Computed values

At the r2SCAN+rVV10 level, a top Sn atom (originally bonded to 6 F) carrying 4 C2H5 (the surface has 4 F fewer) on (001) facet of SnF4 (lateral cell area of 1.65 nm²) (remark: a ligand is more a radical than an anion; a state is an ion pair, not a neutral adsorbed molecule; a state may be metastable; its electronic state is in doubt) shows a Bader charge of the Sn atom of 1.51 e, a total Bader charge of the ligands of -0.52 e, an outward displacement of the Sn atom of 3.60 Å and a number of the Sn atom's remaining bonds to the surface of 0.